First-principles data

trigonal dititanium carbide (space group No. 166)
functional: HSEsol
near-Fermi-level density of states (DOS, window half-width ≈ 0.2 eV): 0.507 states/eV per atom
mean Fermi velocity ⟨vF⟩: 3.818 10⁵ m/s

RuAu3 (space group No. 65)
functional: vdW-DF2
near-Fermi-level density of states (DOS, window half-width ≈ 0.2 eV): 0.876 states/eV per atom
mean Fermi velocity ⟨vF⟩: 3.427 10⁵ m/s

Ta4Nb3W (space group P4/mmm)
functional: PBEsol
resistivity ρ at 300 K: 15.0 micro-ohm cm

silicon monotelluride (SiTe) (space group No. 225)
functional: rev-vdW-DF2
near-Fermi-level density of states (DOS, window half-width ≈ 0.2 eV): 0.144 states/eV per atom
ΔE (vs. Cmc21 phase): 168.1 meV atom⁻¹
mean Fermi velocity ⟨vF⟩: 6.227 10⁵ m/s